Computed values

DFT (PBEsol) run on trigonal Si₃C (space group P-3m1) finished: formation energy = 0.3 eV/atom
r²SCAN+SOC run on orthorhombic La₂CuOsSi₆ (space group Amm2) finished: formation energy = -0.6 eV/atom
r2SCAN meta-GGA run on trigonal Ba₃Zr₂SnO₉ (space group P-3m1) finished: formation energy = -3.2 eV/atom
r2SCAN meta-GGA run on Cu3PO4 (space group P-43m) finished: formation energy = -1.2 eV/atom
DFT (PBEsol) run on cubic SnPd₂Cu (space group Fm-3m) finished: formation energy = -0.4 eV/atom
r2SCAN meta-GGA run on triclinic AlPTe₃Se (space group P1) finished: formation energy = -0.2 eV/atom
HSE06 hybrid DFT run on tetragonal TiPtCu₂ (space group I4/mmm) (remark: doubtful: it includes the strain energy of another functional's geometry) finished: formation energy = -0.5 eV/atom
PET-OMat-S (machine-learned potential) run on orthorhombic Ti₄Ni₃Cu (space group Pmmm) finished: formation energy = -0.3 eV/atom